Computed values

Compound & Space group & Theory & Result & experimental value \\
\hline
Hf3TiC2N2 & Cmmm & PET-OMat-S (machine-learned potential) & V/N 11.6 Å³ per atom & - \\
silica & C2221 & HSE06+BSE & binding energy E_bind of the lowest momentum-direct exciton 1.293 eV; n(589 nm) with excitonic effects 1.543 & SiO2 (quartz, P3121): refractive index 1.553 (at 589.3 nm, 293 K); SiO2 (α-quartz, P3121): exciton binding energy 0.6 eV (single crystal, approximate, absorption edge minus first exciton peak) \\